Computed values

[N12-SX] (100)-oriented YScIn2N4 surface (I-4m2), 11.8-Å-thick slab: calculated minimum direct energy gap = 2.173 eV
[r²SCAN] (110)-oriented chalcopyrite zinc tin nitride surface, 10.0-Å-thick slab: surface energy σ = 1.69 J/m^2
[mTASK] (11-20)-oriented Al3B2As5 surface (R3m), 7.5-Å-thick slab: VBM depth below vacuum = 5.34 eV
[HISS] (010)-oriented Ca2PtP surface (Amm2), 8.6-Å-thick slab (remark: doubtful: it includes the strain energy of another functional's geometry): surface energy σ = 0.81 J/m^2
[r²SCAN] MgLa2InN (P4/mmm), Cd substitutional on Mg, on 1 of 6 sublattice sites: cell length a = 5.112 Å, unit-cell edge length c = 4.632 Å, average distance from the impurity site to the 2 nearest atoms = 2.611 Å, volume change per atom = 0.762 %
[PBEsol] BeHg3TeS3 (R3m): me* = 0.07 m_e
[PBEsol] Co21Ga2B6 (Fm-3m), Ir substituting for Co (next to 2 B), 1 in 21: N(E) within ~0.4 eV of EF = 1.182 states/eV per atom, spin polarization near the Fermi level = -34.49 %, maximum atom-resolved spin moment = 1.458 μ_B
[r²SCAN] Ag2TeS3 (Cc), Mn substituting for Ag (site 1 of 2), 1 in 12: cell length a = 6.851 Å, cell length b = 11.55 Å, unit-cell edge length c = 7.942 Å, average distance from the impurity site to the 4 nearest atoms = 2.439 Å, volume change per atom = -1.236 %
[r²SCAN] Pt2CuZn (P4/mmm), Ga substituting for Zn, 1 in 8 (remark: doubtful: the average over energy may be far from the value at the Fermi level itself, and can even change the other way): N(E) within ~0.4 eV of EF = 0.473 states/eV per atom
[r²SCAN] GeSi6C6Sn (Cm): cell length a = 14.31 Å, cell length b = 3.215 Å, unit-cell edge length c = 8.039 Å
[HSE06] (110)-oriented chalcopyrite In0.5Ga0.5Sb surface, 6.7-Å-thick slab: surface energy σ = 0.49 J/m^2
[r2SCAN+SOC] (100)-oriented CaLa2Pt2 surface (P4/mbm), 7.9-Å-thick slab: work function = 2.68 eV